Calculated properties

Task: estimate the DD-PBE0 result for a substitutional chlorine impurity (Cl_O) in amorphous InGaZnO₄ prepared by melt quenching at 3 K/ps (O site, originally CN = 3 with r(O–Ga) = 1.89, 1.89, 1.92 Å) (remark: a learned potential made the glass; not checked against measurements; one site in one model; includes a lasting rearrangement of the glass).
Answer: reaction energy for filling the oxygen vacancy with ½Cl₂ (charge state 0 → +1, Fermi level at the CBM, negative if favorable) -1.71 eV and reaction energy for filling the oxygen vacancy with ½Cl₂ (charge state +2 → +1, Fermi level at the CBM, negative if favorable) -0.92 eV